Computed values

H loss from CH2* to give CH* and H* on the Si-terminated (10-12) facet of TaSi2 already carrying 15.7 Si adatoms per nm² (in-plane cell area 1.53 nm²) was studied in rev-vdW-DF2 (remark: this method missed its lab check on clean surfaces' barriers; the surface itself rearranges; the layer rearranges into a higher form than its reference, and a lower one may exist; an adsorbed state may be short-lived; the layer has a lower arrangement that the search missed; the barrier may be too high, as the path starts above the reactants' lowest state; the layer is metastable; only an estimate, as no saddle converged), where its reverse activation barrier from the separately adsorbed products equals 1.48 eV.
the reaction CH3OH* → CH3O* + H* on Mo(110) precovered with 8.9 Cl per nm² (1.12 nm² cell) was studied in optB88-vdW//rev-vdW-DF2 (remark: the same calculation in rev-vdW-DF2 missed its lab check on clean surfaces' barriers; the layer rearranges into a higher form than its reference, and a lower one may exist), where its reverse activation barrier from the separately adsorbed products equals 1.51 eV.